Crystal	Space group	Case	Theory	Remark	Result
orthorhombic Ti2B3	Cmcm	V_B⁰ (site 1 of 3), supercell size: 50 atoms	optPBE-vdW	-	density of states N(E) averaged over approximately EF ± 0.4 eV 0.388 states/eV per atom
tetragonal Al3ZnNi4	P4/mmm	-	r2SCAN+SOC	-	density of states N(E) averaged over approximately EF ± 0.4 eV 0.466 states/eV per atom
tetragonal Al8Fe4Hf	I4/mmm	Mn_Fe, 6.25% Mn substitution	r²SCAN	-	density of states N(E) averaged over approximately EF ± 0.4 eV 0.441 states/eV per atom; spin polarization around the Fermi energy -24.53 %; cell spin magnetic moment 25.87 μ_B; maximum local spin moment 2.472 μ_B
tetragonal In5IrZr	P4/mmm	-	HSE	-	density of states N(E) averaged over approximately EF ± 0.4 eV 0.346 states/eV per atom
trigonal Ti5ZrC6	P-3m1	V_Ti⁰ (site 3 of 3), supercell size: 48 atoms	LDA	doubtful: the cell's symmetry or starting geometry may have kept it from a lower structure	density of states N(E) averaged over approximately EF ± 0.4 eV 0.247 states/eV per atom
orthorhombic Al3IrSc4	Pmmm	V_Sc⁰ (next to 6 Al, 2 Ir and 6 Sc), supercell size: 32 atoms	r²SCAN	-	density of states N(E) averaged over approximately EF ± 0.4 eV 0.427 states/eV per atom
tetragonal AlFe2Cr	P4/mmm	-	r²SCAN	-	density of states N(E) averaged over approximately EF ± 0.4 eV 0.702 states/eV per atom; spin polarization around the Fermi energy 78.15 %; maximum local spin moment 1.450 μ_B
trigonal ordered Sn0.6Ge0.4Se2	P-3m1	-	optB88-vdW	-	density of states N(E) averaged over approximately EF ± 0.4 eV 0.339 states/eV per atom